DFT results

amorphous In-Ga-Zn oxide (In:Ga:Zn = 1:3:6), Ga atom (with a share of the trapped electrons; neighbours O at 1.88, 1.92 and 1.93 Å; nearest metal Zn at 2.51 Å; 1.66 Å from the defect) at an O vacancy holding one H (charge -1; as H on metal; the missing O was bonded to 1 In, 1 Ga and 2 Zn; nearest metals Zn at 1.5 Å, Ga at 1.7 Å, Zn at 2.0 Å, In at 2.6 Å and Ga at 3.5 Å)
functional: HSE06 on r2SCAN geometries
remark: such values missed their lab check; a learned potential made the glass; metals trap two of the electrons, and in HSE06 such forms are almost never as stable as charge +1
⁷¹Ga quadrupolar coupling constant C_Q: -21.9 MHz
EFG asymmetry parameter η: 0.81

amorphous Ga-Zn oxide (Ga:Zn = 1:2), Ga atom (bonded to 4 O; 3.57 Å from the defect) at interstitial H (charge -1; as H on metal; nearest metals Zn at 1.6 Å, Zn at 1.6 Å, Ga at 3.0 Å, Zn at 3.5 Å and Zn at 3.6 Å)
functional: r2SCAN
remark: such values missed their lab check; a learned potential made the glass; usually not the lowest form at this charge; includes a lasting rearrangement of the glass
⁷¹Ga quadrupolar coupling constant C_Q: -15.4 MHz
EFG asymmetry parameter η: 0.85

amorphous mixed oxide of indium, gallium and zinc in the atomic proportions 1:1:2, Ga atom (with a share of the trapped electrons; neighbours O at 1.90, 1.92 and 1.93 Å; nearest metal Ga at 2.54 Å; 1.48 Å from the defect) at an O vacancy (charge 0; the missing O was bonded to 2 Ga and 1 Zn; nearest metals Ga at 1.5 Å, Ga at 1.7 Å, Zn at 2.0 Å, Zn at 3.5 Å and Ga at 3.6 Å)
functional: HSE06 on r2SCAN geometries
remark: such values missed their lab check; a learned potential made the glass
⁷¹Ga quadrupolar coupling constant C_Q: -23.1 MHz
EFG asymmetry parameter η: 0.36

amorphous Ga-Zn oxide (Ga:Zn = 5:1), Ga atom (bonded to 6 O; 3.69 Å from the defect) at interstitial H (charge -1; as a hydroxyl; nearest metals Ga at 2.4 Å, Ga at 2.5 Å, Ga at 2.6 Å, Ga at 3.1 Å and Ga at 3.2 Å)
functional: LAK on r2SCAN geometries
remark: such values missed their lab check; a learned potential made the glass; metals trap two of the electrons; includes a lasting rearrangement of the glass
⁷¹Ga quadrupolar coupling constant C_Q: 20.0 MHz

amorphous mixed oxide of indium, gallium and zinc in the atomic proportions 2:3:1, Ga atom (bonded to 5 O at 1.83 to 2.00 Å), defect-free, quenched sample 6
functional: LAK on r2SCAN geometries
remark: such values missed their lab check; a learned potential made the glass
⁷¹Ga quadrupolar coupling constant C_Q: -10.8 MHz

amorphous oxide of Ga and Zn in the atomic ratio 1:1, Ga atom (bonded to 4 O; 3.56 Å from the defect) at an O vacancy holding one H (charge -1; as H on metal; the missing O was bonded to 2 Ga and 1 Zn; nearest metals Ga at 1.7 Å, Ga at 2.0 Å, Zn at 2.2 Å, Ga at 3.6 Å and Ga at 3.6 Å)
functional: r2SCAN
remark: such values missed their lab check; a learned potential made the glass; metals trap two of the electrons
⁷¹Ga quadrupolar coupling constant C_Q: -11.8 MHz
EFG asymmetry parameter η: 0.22

amorphous oxide of In and Ga in the atomic ratio 1:5, Ga atom (bonded to 4 O; 2.23 Å from the defect) at an O vacancy with two H 4.2 and 7.2 Å away (charge +2; as one H on metal and a hydroxyl; the missing O was bonded to 3 Ga; the metals nearest to the vacant site are Ga at 1.9 Å, Ga at 2.2 Å, Ga at 2.3 Å, Ga at 3.0 Å and Ga at 3.0 Å)
functional: LAK on r2SCAN geometries
remark: such values missed their lab check; a learned potential made the glass; the sign means little, as η is near 1
⁷¹Ga quadrupolar coupling constant C_Q: 10.2 MHz

amorphous Ga2O3, Ga atom (bonded to 4 O; 3.45 Å from the defect) at interstitial H (charge -1; as a hydroxyl; nearest metals Ga at 2.4 Å, Ga at 2.4 Å, Ga at 2.6 Å, Ga at 2.6 Å and Ga at 2.6 Å)
functional: r2SCAN
remark: such values missed their lab check; a learned potential made the glass; metals trap two of the electrons; includes a lasting rearrangement of the glass
⁷¹Ga quadrupolar coupling constant C_Q: 8.6 MHz
EFG asymmetry parameter η: 0.73